## tungsten trioxide (WO₃) (space group P2₁/c, no. 14), interstitial K (Kᵢ)
r2SCAN with HSE06 band edges + a hydrogenic model with r2SCAN's band mass results
remark: a lower state may be missing; the host's gap is unsure
(+/0) donor level above the valence band: 3.09 eV
(+/0) donor level below the conduction band: 0.01 eV

## α-alumina (space group R3̄c, no. 167), P-on-O substitution (PO), ground-state structure at each charge state q
r²SCAN results
remark: not checked against measurements
(0/-) acceptor level above the valence band: 3.68 eV
shift per unit pressure of the (0/-1) defect level measured from the valence band edge, ET − EV: 18 meV/GPa
pressure coefficient of the depth of the (0/-1) charge transition level below the conduction band edge: 32 meV/GPa

## alpha-gallium nitride, Sr-on-Ga substitution (SrGa), total magnetization (μB): 1 for q = 0, 0 for q = -1
DD-r2SCAN results
(0/-) acceptor level above the valence band: 1.05 eV
(0/-) acceptor level below the conduction band: 2.64 eV

## zincblende cadmium telluride (space group F4̄3m, no. 216), Sn-on-Te substitution (SnTe)
r2SCAN+rVV10 with HSE06 band edges results
remark: spin-orbit coupling matters here, and is left out; may be too deep
(2+/0) transition level above the valence band: 0.48 eV
(2+/0) transition level below the conduction band: 1.10 eV

## monoclinic zirconia (space group P2₁/c, no. 14), Ni-on-Zr substitution (NiZr), ground-state structure at each charge state q
HSE results
remark: not checked against measurements
(-/2-) double acceptor level above the valence band: 1.42 eV
shift per unit pressure of the (-1/-2) defect level measured from the valence band edge, ET − EV: 20 meV/GPa
pressure coefficient of the depth of the (-1/-2) charge transition level below the conduction band edge: -23 meV/GPa

## Mo_Te–V_Te complex with the vacancy across the layer in free-standing monolayer 2H-MoTe₂
rev-vdW-DF2 results
remark: its spin or shape changed in this method; such values missed their lab check
(-/2-) double acceptor level above the valence band: 1.36 eV
(-/2-) double acceptor level below the conduction band: -0.25 eV
Fermi-level position of the -1/-2 charge-state transition, with the vacuum level as zero: -3.72 eV

## beta-silicon nitride (space group P6₃/m, no. 176), Re-on-Si substitution (ReSi), ground-state structure at each charge state q
HSE results
remark: not checked against measurements
(0/-) acceptor level above the valence band: 3.47 eV
shift per unit pressure of the (0/-1) defect level measured from the valence band edge, ET − EV: 4 meV/GPa
pressure coefficient of the depth of the (0/-1) charge transition level below the conduction band edge: 10 meV/GPa

## HZO (HfZrO₄) (space group Pc, no. 7), W-on-Hf substitution (WHf), total magnetization (μB): 1 for q = -3, 0 for q = -4
DD-r2SCAN results
(3-/4-) transition level above the valence band: 5.88 eV
(3-/4-) transition level below the conduction band: 0.45 eV